With r2SCAN, we obtain for the (113) surface of ErZrIr6 (space group P4/mmm) a γ_surf of 2.39 J m-2. Calculations on the (101) surface of Sr2BeSi2O7 (space group P-421m) with r2SCAN yield a γ_surf of 1.06 J m-2. Calculations on an ErPt2 Laves phase(2 1 1) slab with r2SCAN yield a γ_surf of 1.70 J m-2. Calculations on a TmNi2RuBe2(1 5 0) slab (space group Cmmm) (no spin) with LDA yield a γ_surf of 2.56 J m-2. With r2SCAN, we obtain for a Zr3NbN(3 1 0) slab (space group Pm-3m) a γ_surf of 2.15 J m-2. With r2SCAN, we obtain for a NaCuSi3S7(0001) slab (space group P31) (remark: may be polar) a γ_surf of 0.39 J m-2. Calculations on the (1-10) surface of Ca3MgHf3ZrO12 (space group P1) with r2SCAN yield a γ_surf of 1.36 J m-2. With r2SCAN, we obtain for a MgZr3N(0 0 1) slab (space group Cmcm) a γ_surf of 1.59 J m-2. With r2SCAN, we obtain for a BaCuSi2BS7(01-11) slab (space group P31) (remark: may be polar) a γ_surf of 0.46 J m-2. Calculations on the (221) surface of SiO2 (space group Pn-3m) with r2SCAN yield a γ_surf of 1.39 J m-2. Experiment gives SiO2 (amorphous) a mean surface energy of 0.26 J/m² (296 K, total surface energy (enthalpy), heat of solution). With r2SCAN, we obtain for the (041) surface of ZrNi2Be3 (space group Cmmm) (no spin) a γ_surf of 2.43 J m-2. With PBEsol, we obtain for a LaErIr2(1 1 3) slab (space group P4/mmm) a γ_surf of 1.34 J m-2. With r2SCAN, we obtain for a LaYScAlO6(1 -1 2) slab (space group P-1) a γ_surf of 1.41 J m-2. Calculations on the (001) surface of PdInSn (space group Fmmm) with r2SCAN yield a γ_surf of 0.70 J m-2. Calculations on the (111) surface of rock-salt HgO (space group Fm-3m) with r2SCAN+rVV10 (remark: perhaps lowered by a distortion) yield a γ_surf of 1.78 J m-2. With r2SCAN, we obtain for a MgPd11P2(1 0 0) slab (space group P4/mmm) a γ_surf of 1.53 J m-2.